Computed values

crystal, symmetry, case, theory, remark, result, measured
Ti₂CN(112̄0) slab, #166, 4.5 Å thick layer, DFT-PBE, -, surface formation energy 3.28 J m-2, -
InGa₂P₃, #36, -, GFN1-xTB (tight binding), -, "E_mix (ref. GaP and InP, both P63mc) -132.7 meV atom⁻¹", -
CoNiO₂, #166, -, DFT-PBEsol, -, electronic density of states near the Fermi level (within about 0.4 eV) 0.700 states/eV per atom; spin polarization around the Fermi energy -70.60 %; maximum local spin moment 2.324 Bohr magnetons, -
NaLiTa₂O₆, #146, "neutral Li_Na defect, 40-atom host supercell, chemical potentials taken from the elemental phases", MACE-MPA-0 (machine-learned potential), -, defect formation enthalpy ΔHf -0.25 eV, -
Zn₆Ga₂AlBN₈, #1, -, PBE+D3(BJ), -, electron band mass 0.22 m_e, -
w-BN, P63mc, "O substituting for N, 1 in 18", DFT-PBEsol, -, substitution energy 3.03 eV, -
B31 NiSi(110) slab, -, 7.0 Å thick layer, r²SCAN+rVV10, -, WF 4.74 eV, NiSi (Pnma): work function 4.84 eV
HfZrCN, #160, "neutral V_Hf defect, 28-atom host supercell, chemical potentials taken from the elemental phases", DFT-PBEsol, -, defect formation enthalpy ΔHf 6.07 eV, -
TiMoCN, P3m1, "F substituting for C (site 2 of 2), 1 in 8", DFT-PBEsol, -, electronic density of states near the Fermi level (within about 0.4 eV) 0.482 states/eV per atom, -
Mn₂IrCoGe₂(112̄0) slab, #187, 4.1 Å thick layer, DFT-PBEsol, -, electronic density of states near the Fermi level (within about 0.2 eV) 0.922 states/eV per atom; spin polarization around the Fermi energy 4.29 %; maximum local spin moment 2.923 Bohr magnetons, -
GaAl4As4Sb, R3m, -, DFT-PBE, -, ΔEf -0.37 eV atom⁻¹, -
Hf₅C₂N₃, #12, "B_N defect (site 1 of 2), 1-in-9 replacement", DFT-PBEsol, -, electronic density of states near the Fermi level (within about 0.4 eV) 0.216 states/eV per atom, -
pyrite-type PtSb₂, #205, "Au_Pt defect, 1-in-8 replacement", DFT-r2SCAN, -, a 6.530 Å; average bond length at the dopant site (6 nearest neighbors) 2.767 Å; volume change per atom 1.322 %, -
SnMoSe₄, #187, "P_Se defect (next to 3 Mo), 1-in-16 replacement", PET-OMat-S (machine-learned potential), doubtful: it includes the strain energy of another functional's geometry, substitution energy 1.15 eV, -
xenotime-type LuPO₄(110) slab, -, 9.6 Å thick layer, DFT-r2SCAN, -, mean distance to the closest neighbouring atom 1.656 Å; slab thickness between the outermost nuclei 9.022 Å; closest atom–atom distance 1.527 Å, -
FeCoNi, #156, -, PET-OMat-S (machine-learned potential), -, lowest zone-centre optic mode frequency (negative when imaginary) 100.0 cm⁻¹, -